r2SCAN predicts that the (103) surface of Na3Ca2TaO6 (space group Fddd) has an adsorption energy of whole H2 in r2SCAN of -0.08 eV.
r2SCAN gives a (01-14)-oriented surface of La3GeTe2 (space group P-3m1) an adsorption energy of whole H2 in r2SCAN of -0.15 eV.
r2SCAN gives a (110)-oriented surface of V5CoY6O24 (space group F222) an adsorption energy of whole H2 in r2SCAN of -0.14 eV.
r2SCAN gives a (001)-oriented surface of La3Sb2Se3 (space group P4/nmm) an adsorption energy of whole H2 in r2SCAN of -0.11 eV.
r2SCAN predicts that a (110)-oriented surface of RhAl7O12 (space group P-1) has an adsorption energy of whole H2 in r2SCAN of -0.94 eV.
r2SCAN gives a (0001)-oriented surface of Nb6Ba7O21 (space group R-3m) an adsorption energy of whole H2 in r2SCAN of -0.09 eV.
r2SCAN predicts that a (021)-oriented surface of NiHfH3 (space group Cmcm) has an adsorption energy of whole H2 in r2SCAN of -0.22 eV.
r2SCAN predicts that a (110)-oriented surface of chalcopyrite InCuS2 has an adsorption energy of whole H2 in r2SCAN of -0.07 eV.
r2SCAN gives a (10-14)-oriented surface of Ru2Sr3O9 (space group R-3m) an adsorption energy of whole H2 in r2SCAN of -0.08 eV.
r2SCAN gives the (110) surface of LaNiAsO (space group P4/nmm) an adsorption energy of whole H2 in r2SCAN of -0.11 eV.
r2SCAN gives the (116) surface of ScHf2NbGe8 (space group Imm2) an adsorption energy of whole H2 in r2SCAN of -0.42 eV.
r2SCAN gives the (101) surface of BaSr2SiO5 (space group I4/mcm) an adsorption energy of whole H2 in r2SCAN of -0.17 eV.
r2SCAN predicts that a (11-20)-oriented surface of LaSrAsTe (space group R3m) has an adsorption energy of whole H2 in r2SCAN of -0.19 eV.
r2SCAN gives a (0001)-oriented surface of Cu5Ni7 (space group P63) an adsorption energy of whole H2 in r2SCAN of -0.48 eV.
r2SCAN gives a (11-1)-oriented surface of Ga4ZnCo2Ge (space group P2) an adsorption energy of whole H2 in r2SCAN of -0.42 eV.
r2SCAN gives the (110) surface of Mg9Ni4Cu5Sb9 (space group I-4m2) an adsorption energy of whole H2 in r2SCAN of -0.23 eV.
r2SCAN gives a (01-12)-oriented surface of Mo3W3Te8 (space group R-3) an adsorption energy of whole H2 in r2SCAN of -0.53 eV.
r2SCAN predicts that a (102)-oriented surface of SnIn2CdAs4 (space group I-42m) has an adsorption energy of whole H2 in r2SCAN of -0.05 eV.
r2SCAN predicts that a (100)-oriented surface of AlY3Br3 (space group Pm-3m) has an adsorption energy of whole H2 in r2SCAN of -0.28 eV.
r2SCAN gives a (131)-oriented surface of Ta3Zr2MgC6 (space group C2/m) an adsorption energy of whole H2 in r2SCAN of -0.16 eV.
r2SCAN predicts that a (010)-oriented surface of CrB-type YGe has an adsorption energy of whole H2 in r2SCAN of -0.16 eV.
r2SCAN gives the (110) surface of VMo2O6 (space group P42/mnm) an adsorption energy of whole H2 in r2SCAN of -0.19 eV.
r2SCAN predicts that a (010)-oriented surface of VIrO4 (space group Cmmm) has an adsorption energy of whole H2 in r2SCAN of -0.19 eV.
r2SCAN predicts that a (01-12)-oriented surface of InAuS2 (space group R-3m) has an adsorption energy of whole H2 in r2SCAN of -0.05 eV.